ωB97X-D3(BJ) predicts that gaseous Ir(acac)2⁺ (triplet, cation of: bis(acetylacetonato)iridium) has a Ir-O distance (center to ligand) of 1.951 Å, a smallest O-Ir-O angle of 87 degrees and a largest O-Ir-O angle of 180 degrees.
ωB97X-D3(BJ) gives gaseous IrOF2⁻ (triplet, anion of: difluorooxoiridium) a Ir-O distance of 1.717 Å, a Ir-F distance (center to ligand) of 1.943 Å, a F-Ir-F angle of 86 degrees and a F-Ir-O angle of 137 degrees.